NaTl2VBr6 (space group #148)
functional: r²SCAN+U+rVV10
effective density of states in the valence band at 300 K: 2.9e+20 per cm³
valence-band separation Ev1 − Ev2 within the VBM spin channel: 0.00 eV
energy distance to the opposite-spin VBM: 0.23 eV